Simulation summary

According to DFT-r2SCAN, SrInF5 (C2/c) has an electron density-of-states effective mass of 0.57 mₑ, an effective density of states at the conduction band edge at 300 K of 1.1e+19 per cm³, a gap to the next-higher conduction band of 1.89 eV, a hole mass of 4.8 mₑ, a mh* (DOS) of 5.2 mₑ and an effective valence band density of states (300 K) of 3e+20 per cm³.
At the DFT-r2SCAN level, Na2HfWO6 (R-3) shows an electron density-of-states effective mass of 3.5 mₑ, an effective density of states at the conduction band edge at 300 K of 1.6e+20 per cm³, a gap to the next-higher conduction band of 0.00 eV, a hole mass of 4.4 mₑ, a mh* (DOS) of 16 mₑ and an effective valence band density of states (300 K) of 1.6e+21 per cm³.
At the r²SCAN+U level, Cd2FeGeO4 (P1) shows an electron density-of-states effective mass of 0.94 mₑ, an effective density of states at the conduction band edge at 300 K of 2.3e+19 per cm³, a ΔE to next CB (same spin) of 1.10 eV, a hole mass of 2.0 mₑ, a mh* (DOS) of 3.8 mₑ and an effective valence band density of states (300 K) of 1.9e+20 per cm³.
At the DFT-r2SCAN level, cadmium mercury tetrathiocyanate (HgCd(SCN)4) (I-4) shows an electron density-of-states effective mass of 1.9 mₑ, an effective density of states at the conduction band edge at 300 K of 6.7e+19 per cm³, a gap to the next-higher conduction band of 1.92 eV, a hole mass of 13 mₑ, a mh* (DOS) of 17 mₑ and an effective valence band density of states (300 K) of 1.8e+21 per cm³.
According to r²SCAN+rVV10, Li2SnGeBr6 (R3) has an electron density-of-states effective mass of 4.6 mₑ, an effective density of states at the conduction band edge at 300 K of 2.5e+20 per cm³, a gap to the next-higher conduction band of 0.00 eV, a hole mass of 1.3 mₑ, a mh* (DOS) of 1.3 mₑ and an effective valence band density of states (300 K) of 3.5e+19 per cm³.
According to DFT-r2SCAN, SrMg2Al2N4 (Cm) has an electron density-of-states effective mass of 0.31 mₑ, an effective density of states at the conduction band edge at 300 K of 4.4e+18 per cm³, a gap to the next-higher conduction band of 0.99 eV, a hole mass of 1.3 mₑ, a mh* (DOS) of 2.1 mₑ and an effective valence band density of states (300 K) of 7.5e+19 per cm³.
According to DFT-r2SCAN, Ba3Ga4O9 (P-1) has an electron density-of-states effective mass of 0.39 mₑ, an effective density of states at the conduction band edge at 300 K of 6.1e+18 per cm³, a gap to the next-higher conduction band of 1.55 eV, a hole mass of 11 mₑ, a mh* (DOS) of 10 mₑ and an effective valence band density of states (300 K) of 8e+20 per cm³.
At the r²SCAN+rVV10 level, Rb4BrClF2 (Imma) shows an electron density-of-states effective mass of 0.43 mₑ, an effective density of states at the conduction band edge at 300 K of 7.1e+18 per cm³, a gap to the next-higher conduction band of 1.11 eV, a hole mass of 3.5 mₑ, a mh* (DOS) of 6.4 mₑ and an effective valence band density of states (300 K) of 4e+20 per cm³.
According to r²SCAN+rVV10, Ba2TeS (P4/mmm) has an electron density-of-states effective mass of 0.54 mₑ, an effective density of states at the conduction band edge at 300 K of 1e+19 per cm³, a gap to the next-higher conduction band of 0.00 eV, a hole mass of 0.66 mₑ, a mh* (DOS) of 1.4 mₑ and an effective valence band density of states (300 K) of 4.3e+19 per cm³.
At the r²SCAN+rVV10 level, NaSn(C2O4)F·H2O (P-1) shows an electron density-of-states effective mass of 6.4 mₑ, an effective density of states at the conduction band edge at 300 K of 4.1e+20 per cm³, a gap to the next-higher conduction band of 0.20 eV, a hole mass of 2.3 mₑ, a mh* (DOS) of 2.8 mₑ and an effective valence band density of states (300 K) of 1.2e+20 per cm³.
According to r²SCAN+rVV10, RbAs2S4 (P-1) has an electron density-of-states effective mass of 1.7 mₑ, an effective density of states at the conduction band edge at 300 K of 5.6e+19 per cm³, a gap to the next-higher conduction band of 0.12 eV, a hole mass of 1.3 mₑ, a mh* (DOS) of 1.8 mₑ and an effective valence band density of states (300 K) of 6e+19 per cm³.
At the r²SCAN+rVV10 level, Na3La2NdTe6 (C2/m) shows an electron density-of-states effective mass of 1.2 mₑ, an effective density of states at the conduction band edge at 300 K of 3.3e+19 per cm³, a gap to the next-higher conduction band of 0.23 eV, a hole mass of 0.94 mₑ, a mh* (DOS) of 2.7 mₑ and an effective valence band density of states (300 K) of 1.1e+20 per cm³.
According to DFT-r2SCAN, BiCuPdSe3 (P212121) has an electron density-of-states effective mass of 0.69 mₑ, an effective density of states at the conduction band edge at 300 K of 1.4e+19 per cm³, a gap to the next-higher conduction band of 0.49 eV, a hole mass of 1.0 mₑ, a mh* (DOS) of 3.2 mₑ and an effective valence band density of states (300 K) of 1.4e+20 per cm³.
According to r²SCAN+rVV10, CsRbB2Cl8 (P-3) has an electron density-of-states effective mass of 0.46 mₑ, an effective density of states at the conduction band edge at 300 K of 7.8e+18 per cm³, a gap to the next-higher conduction band of 0.41 eV, a hole mass of 9.3 mₑ, a mh* (DOS) of 15 mₑ and an effective valence band density of states (300 K) of 1.4e+21 per cm³.
According to DFT-r2SCAN, CdHf2TeO8 (Cmmm) has an electron density-of-states effective mass of 1.1 mₑ, an effective density of states at the conduction band edge at 300 K of 2.8e+19 per cm³, a gap to the next-higher conduction band of 1.91 eV, a hole mass of 1.1 mₑ, a mh* (DOS) of 2.6 mₑ and an effective valence band density of states (300 K) of 1.1e+20 per cm³.
At the r²SCAN+rVV10 level, LaAgSe2 (P-421m) shows an electron density-of-states effective mass of 0.30 mₑ, an effective density of states at the conduction band edge at 300 K of 4.2e+18 per cm³, a gap to the next-higher conduction band of 0.62 eV, a hole mass of 0.71 mₑ, a mh* (DOS) of 0.70 mₑ and an effective valence band density of states (300 K) of 1.5e+19 per cm³.
According to r²SCAN+rVV10, C13H8AuN3S2 (C2) has an electron density-of-states effective mass of 11 mₑ, an effective density of states at the conduction band edge at 300 K of 8.7e+20 per cm³, a gap to the next-higher conduction band of 0.00 eV, a hole mass of 4.6 mₑ, a mh* (DOS) of 7.3 mₑ and an effective valence band density of states (300 K) of 5e+20 per cm³.
At the DFT-r2SCAN level, CdRhTeO6 (P-31c) shows an electron density-of-states effective mass of 6.9 mₑ, an effective density of states at the conduction band edge at 300 K of 4.5e+20 per cm³, a ΔE to next CB (same spin) of 0.00 eV, a separation between the spin-up and spin-down conduction band minima of 1.79 eV, a hole mass of 3.6 mₑ and a mh* (DOS) of 5.8 mₑ.
At the r²SCAN+rVV10 level, La2AgScTe5 (Cmc21) shows an electron density-of-states effective mass of 0.79 mₑ, an effective density of states at the conduction band edge at 300 K of 1.7e+19 per cm³, a gap to the next-higher conduction band of 0.31 eV, a hole mass of 0.38 mₑ, a mh* (DOS) of 0.46 mₑ and an effective valence band density of states (300 K) of 7.8e+18 per cm³.
At the DFT-r2SCAN level, LaTeF (P-6m2) shows an electron density-of-states effective mass of 0.32 mₑ, an effective density of states at the conduction band edge at 300 K of 4.5e+18 per cm³, a gap to the next-higher conduction band of 1.39 eV, a hole mass of 0.92 mₑ, a mh* (DOS) of 1.4 mₑ and an effective valence band density of states (300 K) of 4.4e+19 per cm³.
According to r²SCAN+rVV10, (HBr)(HI) (Cm) has an electron density-of-states effective mass of 0.81 mₑ, an effective density of states at the conduction band edge at 300 K of 1.8e+19 per cm³, a gap to the next-higher conduction band of 0.63 eV, a hole mass of 1.2 mₑ, a mh* (DOS) of 1.8 mₑ and an effective valence band density of states (300 K) of 6e+19 per cm³.
According to r²SCAN+rVV10, NaTlMgCl6 (P-31c) has an electron density-of-states effective mass of 1.2 mₑ, an effective density of states at the conduction band edge at 300 K of 3.2e+19 per cm³, a gap to the next-higher conduction band of 0.03 eV, a hole mass of 7.1 mₑ, a mh* (DOS) of 22 mₑ and an effective valence band density of states (300 K) of 2.6e+21 per cm³.
At the DFT-r2SCAN level, KCuHF6 (P1) shows an electron density-of-states effective mass of 15 mₑ, an effective density of states at the conduction band edge at 300 K of 1.5e+21 per cm³, a ΔE to next CB (same spin) of 0.50 eV, a separation between the spin-up and spin-down conduction band minima of 0.03 eV, a hole mass of 13 mₑ and a mh* (DOS) of 11 mₑ.
At the r²SCAN+U level, ZnCrP2O7 (P21/c) shows an electron density-of-states effective mass of 14 mₑ, an effective density of states at the conduction band edge at 300 K of 1.3e+21 per cm³, a ΔE to next CB (same spin) of 0.00 eV, a hole mass of 17 mₑ, a mh* (DOS) of 17 mₑ and an effective valence band density of states (300 K) of 1.7e+21 per cm³.